Task: estimate the DFT-PBEsol result for monoclinic ordered ZrTe0.75S0.25 (#6) (remark: doubtful: the cell and its end members may not have kept one structure).
Answer: energy of mixing from ZrTe and ZrS in the Pnma structure 82.01 meV/atom